Q: What does MACE-MPA-0 (machine-learned potential) give for triclinic Zr3S2Te2Se2 in P1 (P1 ordered phase, 40% dissimilar pairs) (remark: doubtful: it includes the strain energy of another functional's geometry)?
A: The E_rel (reference: P1 ordering, 67% unlike pairs) is -3.030 meV/atom.